Simulation summary

| Formula | System | Theory | Remark | ΔE‡ relative to the adsorbed reactants [eV] | E(TS) − E(separated reactants) [eV] | Backward activation energy from the adsorbed product complex [eV] | Effective barrier with desorption included (largest climb from any state to a later one along the reaction path) [eV] |
|---|---|---|---|---|---|---|---|
| α-cristobalite SiO2(101) with a single-silanol density of 4.9 nm⁻² | reaction O-SiHCl2* + H → O-SiCl2* + H2 (hydrogen abstraction by a radical; following O-H* + SiHCl3 → O-SiHCl2* + HCl; the grafted Si is bonded to one O of the surface), A_cell = 1.63 nm² | HSE06-D3(BJ)//r²SCAN+rVV10 | not checked against measurements | 0.10 | 0.09 | 0.67 | 0.10 |